DFT results

When Hf on Al's site next to interstitial H in alpha-Al2O3 (R-3c) (charge -2) is calculated with DFT-r2SCAN (remark: the vacancy's electrons may be shared out unevenly), the Bader charge of one O atom 1.2 Å from the defect center is -1.58 e, the Bader charge of one Al atom 1.8 Å from the defect center is 2.48 e, the Bader charge of one Al atom 2.2 Å from the defect center is 2.48 e, the Bader charge of one O atom 2.3 Å from the defect center is -1.62 e, the Bader charge of one Al atom 2.3 Å from the defect center is 2.06 e and the average Bader charge of 2 O atoms 2.6 Å from the defect center is -1.58 e.
We ran r²SCAN on r²SCAN+rVV10 geometries on an O atom (bonded to C, and to La of the surface; accepting an H bond from O) of intact adsorbed acetylacetone (enol) on hydroxylated h-La₂O₃(0001) with 10.0 OH nm⁻² (θ = 0.83 nm⁻²) (remark: one of several forms of this termination; the surface is metastable, as it has a lower form; at best metastable, as a reacted form is lower; a bond of the surface opens) and found that its Q_Bader of O (ground state) is -1.29 e.